We ran r2SCAN+rVV10 on the band of the antisymmetric N-H stretch of weakly hydrogen-bonded NH2 bonded to Si (4 modes per cell) at the reacting site before the step N-MoF5* + N2H4 → N-MoF4(NHNH2)* + HF (earlier: MoF6 binds at N-H and loses F as HF; one surface proton had also moved) on β-Si$_3$N$_4$(0001) with surface densities of 6.0 nm⁻² for NH$_2$ and 6.0 nm⁻² for NH (computational cell 1.5 nm² in area) (remark: such values missed their lab check in r2SCAN+rVV10; rough for a hydrogen-bonded group) and found that its anharmonic wavenumber (Morse estimate) is 3453 cm-1.
When the band of the O-H stretch of hydrogen-bonded OH bonded to two Al (2 modes per cell) at the reacting site before the step O-H* + MoCl5 → O-MoCl4* + HCl on hydroxylated (0001) surface of α-Al$_2$O$_3$ at a bridging OH coverage of 15.3 nm⁻² (computational cell 1.4 nm² in area) is calculated with r2SCAN+rVV10 (remark: such values missed their lab check in r2SCAN+rVV10; rough for a hydrogen-bonded group), the anharmonic wavenumber (Morse estimate) is 3372 cm-1.
When the band of the O-H stretch of weakly hydrogen-bonded OH bonded to Si (one mode per cell) at the reacting site before the step O-H* + SiH2I2 → O-SiH2I* + HI on α-cristobalite SiO2(101) with 4.9 single silanols per nm² (1.6 nm² cell) is calculated with r2SCAN+rVV10 (remark: such values missed their lab check in r2SCAN+rVV10; rough for a hydrogen-bonded group), the anharmonic wavenumber (Morse estimate) is 3500 cm-1.
We ran r2SCAN+rVV10 on the band of the O-H stretch of hydrogen-bonded OH bonded to two Hf (3 modes per cell) at the reacting site before the step O-H* + HfI4 → O-HfI3* + HI on HfO$_2$($\bar{1}$11) (monoclinic, hydroxylated, terminal OH 2.3/nm², bridging OH 2.3/nm²) (computational cell 1.3 nm² in area) (remark: such values missed their lab check in r2SCAN+rVV10; rough for a hydrogen-bonded group) and found that its anharmonic wavenumber (Morse estimate) is 2810 cm-1.